an adlayer of OH on Si-terminated tetragonal MoSi2(112), 1.24 nm² cell
functional: r2SCAN+rVV10//rev-vdW-DF2
remark: not checked against measurements; the surface itself rearranges
integral formation energy per adsorbate at 6.5 nm⁻², H2O(g)/H2(g) references: -1.30 eV
integral formation energy per adsorbate at 9.7 nm⁻², H2O(g)/H2(g) references: -1.19 eV
integral formation energy per adsorbate at 11.3 nm⁻², H2O(g)/H2(g) references: -1.14 eV
integral formation energy per adsorbate at 12.9 nm⁻², H2O(g)/H2(g) references: -1.12 eV

an adlayer of atomic Al on Ru(10-15), 1.35 nm² cell
functional: r2SCAN+rVV10//rev-vdW-DF2
remark: not checked against measurements; lies above a mixture of thinner and denser layers in rev-vdW-DF2
average formation energy per adsorbed species at 8.9 per square nanometre, referred to solid aluminum: -1.72 eV

CH2CHCH2 adlayer on the Mo(321) surface, lateral cell area: 1.11 nm²
functional: rev-vdW-DF2
integral formation energy per adsorbate at 0.9 nm⁻², CH4(g)/H2(g) references: 1.03 eV
integral formation energy per adsorbate at 1.8 nm⁻², CH4(g)/H2(g) references: 1.04 eV
integral formation energy per adsorbate at 2.7 nm⁻², CH4(g)/H2(g) references: 1.12 eV
integral formation energy per adsorbate at 3.6 nm⁻², CH4(g)/H2(g) references: 1.23 eV
integral formation energy per adsorbate at 4.5 nm⁻², CH4(g)/H2(g) references: 1.68 eV
integral formation energy per adsorbate at 5.4 nm⁻², CH4(g)/H2(g) references: 2.01 eV